Calculated properties

a single Na adatom on Rh(111) / transition-state theory on r2SCAN+rVV10 with PBEsol's prefactor (remark: this method missed its lab check on barriers; the slab's magnetism may be an artefact; only a scale, as the barrier is under 3 kT) / k_hop per path along the easiest direction (T = 25 °C) 6.7e+11 s⁻¹ / k_hop per path along the easiest direction (T = 100 °C) 7.4e+11 s⁻¹ / k_hop per path along the easiest direction (T = 250 °C) 8.3e+11 s⁻¹ / k_hop per path along the easiest direction (T = 400 °C) 8.8e+11 s⁻¹